First-principles data

1. zincblende Ge0.5Si0.5 (F-43m, No. 216), yttrium incorporated on the silicon sublattice, ordered supercell, defect charge +1, Y displaced from the lattice site after relaxation, excluding scattering by free carriers: r²SCAN + T-matrix and Boltzmann transport (remark: this method missed its lab check on dopants that give free carriers; rough, as its electronic state depends on the k-points; the real, disordered material conducts heat much less well; sensitive to a small gap between the defect's levels) phonon thermal conductivity at room temperature and a defect density of 1 × 10¹⁷ cm⁻³ 126 W/(m·K), lattice thermal conductivity at room temperature for a defect concentration of 1 × 10¹⁸ cm⁻³ 116 W/(m·K), phonon contribution to the thermal conductivity at room temperature with 1 × 10¹⁹ defects per cm³ 76.5 W/(m·K), 300 K lattice thermal conductivity at a defect density of 1E20 cm-3 29.9 W/(m·K)
2. periclase (MgO), cobalt incorporated on the magnesium sublattice, lowest-energy configuration for each charge state: HSE06 (remark: the spin is unsure; not checked against measurements) relaxation volume for q = +1, EF at the VBM -3.7 Å3, Ω_rel for q = +1 with EF at the conduction-band minimum 6.6 Å3, slope of defect formation energy vs. (001) biaxial tensile strain, charge state +1, Fermi level at VBM 53 meV/%, slope of defect formation energy vs. tensile strain, uniaxial stress along [110], charge +1, Fermi level at the valence band edge 25 meV/%
3. bare Cu(111) surface, reaction [C2H5O]* + Ru(EtCp)2 → EtCp* + [C2H5O]Ru(EtCp) (Ru(EtCp)2 = bis(ethylcyclopentadienyl)ruthenium) at a full inhibitor layer of ethanol (bound by EtOH → C2H5O* + ½ H2; 4.7 per nm²), less one molecule per cell,, 10 Pa gas pressure, 1.48 nm² cell: transition-state theory on rev-vdW-DF2//r²SCAN+rVV10 (remark: not checked against measurements; a lower path may exist; an inhibitor lifts off the surface, over an unknown barrier; from a constrained structure, not a true saddle; with estimated vibrations) base-10 logarithm of the per-site net rate in s⁻¹ at 150 °C, assuming no competing reactions -23.5, base-10 logarithm of the per-site net rate in s⁻¹ at 250 °C, assuming no competing reactions -19.1, base-10 logarithm of the per-site net rate in s⁻¹ at 350 °C, assuming no competing reactions -16.1
4. hydrogenated amorphous silicon carbonitride (SiCN:H) with 39% H (modelled as Si36N22C28H54), reaction Si-N + HBr → Si-Br + H-N of one molecule with one Si-N bond, at one 1.77 Å bond picked as typical, with the attacked Si bonded to 1 N and 3 C, and the leaving N to 3 Si at angles of 113° and 119° to the bond: rev-vdW-DF2 on r²SCAN+rVV10 geometries (remark: barely checked against measurements; the glass is a bond-switching model; probably about 0.2 eV too low, to judge by coupled cluster on molecules; the highest of 2 saddles; the molecule is no longer intact at the start) barrier height from the molecule's lowest-energy configuration adjacent to the bond 1.37 eV
5. Mo (Im-3m), free-standing 1.12 nm thick (110) film, 5 atomic layers, with 7.1 F atoms/nm² adsorbed in an ordered layer on the top face: RPBE on rescaled r²SCAN geometries (remark: this method missed its lab check on elements' work functions) mean work function φ (upper and lower surfaces) 4.70 eV
6. yttrium nickel germanide YNiGe3 (Cmmm, No. 65), at the r2SCAN equilibrium geometry, lattice constants ordered a < c < b: r²SCAN + SOC + Boltzmann transport with a constant mean free path (remark: not checked against measurements) transverse orbital magnetoresistance ratio averaged over three axes for field times mean free path of 100 T nm 2.2 %, transverse orbital magnetoresistance ratio averaged over three axes for field times mean free path of 1000 T nm 62 %, longitudinal orbital MR (three-axis average, field × mean free path = 100 T nm) 0.84 %, longitudinal orbital MR (three-axis average, field × mean free path = 1000 T nm) 17 %
7. α-cristobalite SiO2(101) (4.9 single silanols per nm²) with adsorbed SiF2, coverage 0.61 per nm², reacted: SiOHF2 (with OH from the surface, on Si): rev-vdW-DF2//r²SCAN+rVV10 (remark: the same calculation in r2SCAN+rVV10 missed its lab check; other products may be lower) adsorption energy with surface reaction, referenced to the gas-phase molecule (exothermic negative) -1.52 eV
8. V_N near the Si3N4/Si(001) interface, 2.4 Å deep in the a-Si3N4 layer measured from interface 1, bonded to 3 Si: r2SCAN (remark: one site in one model; shallow levels aren't counted; includes a wider rearrangement of the stack) thermodynamically stable charge state with the Fermi level at the Si valence band maximum 1 e, charge state of lowest formation energy at the Si conduction band minimum -1 e
9. organosilicate glass (SiCOH) with CH3/Si = 1/3 (Si30C10O55H30 model), reaction Si-CH3 + HCl → Si-Cl + CH4 of one molecule with one Si-CH3 bond, one bond selected for low ETS, r = 1.84 Å, θ(Si–C–X) = 111°/111°/111°, nearest neighbors of attacked Si: 3 O and 1 C, of leaving C: 3 H and 1 Si: PBE0-D3(BJ) on r²SCAN+rVV10 geometries (remark: not checked against measurements; the glass is a bond-switching model) energy of the molecular precursor state relative to the gas-phase molecule plus the empty glass -0.43 eV
10. amorphous InGaZnO4, O atom (bonded to 1 In, 1 Ga and 1 Zn; 2.75 Å from the defect) at interstitial H (charge -1; as H on metal; nearest metals Zn at 1.6 Å, In at 2.1 Å, Zn at 2.8 Å, In at 3.0 Å and Ga at 3.3 Å): r2SCAN (remark: not checked against measurements; a learned potential made the glass; usually not the lowest form at this charge; without the cell's charged background, about 0.2 eV higher per unit of positive charge; with the core hole its sign may differ) initial-state contribution to the O 1s binding energy shift from the average over O atoms in the defect-free film -0.48 eV, initial-state chemical shift of the O 1s XPS binding energy from the same atom's defect-free value 0.06 eV
11. β-Si3N4, silicon antisite on the nitrogen site, N site surrounded by 3 Si atoms averaging 1.73 Å away, m_tot(q = +1) = 0 μB, m_tot(q = 0) = 1 μB: r2SCAN (remark: one charge is never the lowest (negative U); such values missed their lab check) E_rel (q = +1, from the q = 0 geometry) 1.26 eV, Huang–Rhys factor on the q = +1 potential energy surface, starting from the q = 0 structure 21, ħΩ (charge +1, +1/0 configuration coordinate) 53 meV, E_rel (q = 0, from the q = +1 geometry) 1.34 eV, Huang–Rhys factor on the q = 0 potential energy surface, starting from the q = +1 structure 41, ħΩ (charge 0, +1/0 configuration coordinate) 29 meV
12. cleavage of the SiH2F–F bond in gas-phase SiH2F2: B2GP-PLYP-D3(BJ)//ωB97X-D3(BJ) (remark: not checked against measurements) bond dissociation energy D_0 6.77 eV